{"formula": "bare Mo(110) versus amorphous Si3N4 with 4.3 NH2 and 4.3 NH per nm²", "case": "initial uptake of MoCl5 after the inhibitor pinacolborane (100 Pa; a full layer wherever it stays), under 10 Pa of precursor", "xc": "transition-state theory on r2SCAN+rVV10 (no better than guessing on published processes)", "remark": "this method missed its lab check on sticking probabilities; first steps on ideal surfaces, not a film's selectivity; one patch of a glass that a learned potential made; the limits are for a further step that takes 1 s or no time; the slab has a lower form; this approach missed its lab check on selectivity; uptake on Mo(110) is rough; uptake on Si3N4 is rough", "lower limit of log10 of the uptake rate on Mo(110) over that on Si3N4 (400 °C)": 4.1, "lower limit of log10 of the uptake rate on Mo(110) over that on Si3N4 (550 °C)": 1.0, "upper limit of log10 of the uptake rate on Mo(110) over that on Si3N4 (400 °C)": 6.0, "upper limit of log10 of the uptake rate on Mo(110) over that on Si3N4 (550 °C)": 4.2}